Computed values

Task: estimate the r2SCAN+U result for Mg6 Mn1 O9 V2 [C2/m, monoclinic].
Answer: shear modulus of elasticity 118 GPa and E-modulus 288 GPa

Task: estimate the r²SCAN result for Nb3 O6 Y1 [P6₃22, hexagonal].
Answer: ΔH_f -2.99 eV atom⁻¹

Task: estimate the HSE06 result for TiMoO4F2 [Pc].
Answer: theoretical band gap 3.33 eV

Task: estimate the r²SCAN result for the Ga4 Mg7 (303̄2) surface [P6̄m2, hexagonal].
Answer: γ_surf 0.75 J m-2

Q: What does r2SCAN+rVV10 give for Co2 Nb1 Te6 [C2/m, monoclinic]?
A: The atomic volume is 24.0 Å³/atom.

Task: estimate the r2SCAN+U result for Ni2O3 [R-3c].
Answer: magnetic moment 0.40 Bohr magnetons per atom

Task: estimate the r²SCAN result for Ba1 Pd4 Sn12 [Im3̄, cubic].
Answer: atomic volume 25.3 Å³/atom

Q: What does r2SCAN+rVV10 give for Ag4 Co1 S3 [Pc, monoclinic]?
A: The volumetric mass density is 6.82 g/cm3, the E_hull (compound itself excluded from the hull) is 41 meV per atom, the cohesive energy per atom is 3.57 eV atom⁻¹ and the density of states at the Fermi level is 0.13 per eV per atom.